Task: estimate the r2SCAN+rVV10 result for Sr₂Sb (I4/mmm).
Answer: surface energy for the energetically favored orientation and termination 0.54 J m-2 and work function of the most stable termination of the lowest-energy surface 2.00 eV

Q: What does DFT (r2SCAN) give for B2 ScAl (Pm-3m)?
A: The mean energy for a set of vacant lattice sites is 0.92 eV.